{"formula": "AlCl₃ on the (101) surface of α-cristobalite SiO₂ carrying 4.9 OCH₃ groups per nm²", "case": "intact molecule, surface coverage 0.61 nm^-2", "xc": "rev-vdW-DF2//r2SCAN+rVV10", "remark": "not checked against measurements; counts from the monomer, though the vapour can be largely dimers; at best metastable, as a reacted form is lower in r2SCAN+rVV10", "adsorption energy E_ads (negative = exothermic) [eV]": -1.38}